Simulation summary

Crystal & Space group & System & Method & εzz (z normal to the (0001) plane) [%] \\
\hline
Si6CGe5 & P3m1 & +1.5% biaxial strain in the (0001) plane & GGA-PBEsol & -0.615 \\
ilmenite-type ZnSnO3 & - & +2% biaxial strain in the (0001) plane & GGA-PBEsol & -1.823 \\